Simulation summary

tetragonal InCs2Cl5 (space group P4/mmm, tetragonal), under uniaxial strain of +0.5% in the [100] direction by DFT-LDA (remark: doubtful: the pseudopotential, basis or grid may have caused an error) -> average electron effective mass 1.03 m0
monoclinic LaLi2SbTe3S (space group Pm, monoclinic) by rVV10 -> average volume per atom 28.9 Å³/atom
orthorhombic TaW2TiSi4 (space group Pmm2, orthorhombic) by DFT (PBEsol) -> crystallographic density Dx 10.01 g/cm3, mean nearest-neighbour (NN) spacing 2.584 Å, lattice constant a 3.090 Å, b-axis lattice constant 7.950 Å, lattice parameter c 4.787 Å, average distance from the W site to its 12 nearest neighbors 2.762 Å
trigonal Mn2GeBr6 (space group P-31c, trigonal) by revM06 -> magnetic moment 1.11 μ_B/atom
trigonal TaMoTiC3 (space group P3m1, trigonal) by DFT (r2SCAN) -> DOS within ~0.2 eV of EF 0.388 states/eV per atom
IrPdSi2 (space group Pmc21) by DFT (PBEsol) -> lowest zone-center optical phonon frequency (negative if imaginary) 94.60 1/cm
ScC2 (space group C2/m) by hybrid DFT (HSE06) -> formation enthalpy -0.36 eV atom⁻¹
tetragonal Ga2NiIr2CrTi2 (space group P-4m2, tetragonal) by DFT (PBEsol) -> magnetic moment 0.13 μ_B/atom
orthorhombic AlZnBa2 (space group Imm2, orthorhombic) by DFT (PBEsol) -> incompressibility 28 GPa
rhombohedral CS14 (space group R-3m, rhombohedral), pressurized to 3 GPa by r2SCAN+D3(BJ) (remark: without LO-TO splitting) -> highest-frequency Γ mode without LO–TO splitting 1552 1/cm
KIrTe2 (space group P-3m1) by DFT (r2SCAN) -> calculated lowest direct bandgap 1.353 eV
Al2NP (space group R3m) by DFT (r2SCAN) -> average volume per atom 15.0 Å³/atom
pyrite-type PbO2, under uniaxial strain of +1% in the [111] direction by SevenNet-0 (machine-learned potential) -> E_strain 0.582 meV per atom, longitudinal stress in uniaxial tension (+) or compression (−) 1.383 GPa
PbHgSe2 (space group P3m1) by PET-MAD-S 1.6 (machine-learned potential) -> G_Hill 12.21 GPa, Hill Young's modulus EH 33.12 GPa, isotropic Poisson ratio (VRH) 0.356, polycrystalline longitudinal sound velocity 2.652 km s⁻¹, polycrystalline shear wave velocity 1.253 km s⁻¹, θD from elastic constants 134.8 K
rhombohedral AgCa2LiCl6 (space group R3, rhombohedral), biaxial ε∥ = -1%, (0001) plane by AM05 -> calculated band-gap energy 3.69 eV
monoclinic ordered Cd0.75Hg0.25Te (space group Pc, monoclinic) by MS1 (remark: doubtful: it includes the strain energy of another functional's geometry) -> ΔE vs. I-42m order -0.521 meV per atom
orthorhombic GaPtLaSi (space group Cmcm, orthorhombic) by PET-OMat-S (machine-learned potential) -> lowest zone-center optical phonon frequency (negative if imaginary) 69.16 1/cm
Sc6AsP2Sb3 (space group C2/m), -1.5% biaxial strain in the (010) plane by DFT (r2SCAN) -> lattice constant a 6.724 Å, b-axis lattice constant 11.95 Å, lattice parameter c 6.879 Å, crystallographic density Dx 4.905 g/cm3, mean nearest-neighbour (NN) spacing 2.721 Å, shortest P nearest-neighbour distance 2.657 Å
tetragonal GaCo4 (space group I4/m, tetragonal), biaxial ε∥ = -3.6%, (001) plane by hybrid DFT (HSE06) -> magnetic moment 1.33 μ_B/atom
trigonal Ge6SiC (space group P3m1, trigonal), biaxial ε∥ = -2.4%, (0001) plane by DFT (r2SCAN) -> lattice constant a 3.722 Å, lattice parameter c 12.65 Å, crystallographic density Dx 5.207 g/cm3, mean nearest-neighbour (NN) spacing 2.239 Å, shortest C nearest-neighbour distance 1.988 Å, maximum distance from C to its first-shell neighbors 1.988 Å
rhombohedral Mo2Zr2C3 (space group R-3m, rhombohedral) by DFT (r2SCAN) -> calculated band-gap energy 0.00 eV
tetragonal InPt6Cr (space group P4/mmm, tetragonal) by DFT (PBEsol) -> magnetic moment 0.29 μ_B/atom
orthorhombic FeTi5 (space group Cmmm, orthorhombic) by PBEsol+DMFT -> largest local d moment surviving at long times in the paramagnet 0.189 μ_B, max. instantaneous d moment 1.695 μ_B, quasiparticle mass enhancement 1.230
triclinic BiAuS (space group P1, triclinic) by r2SCAN+D3(BJ)-ATM -> average volume per atom 26.9 Å³/atom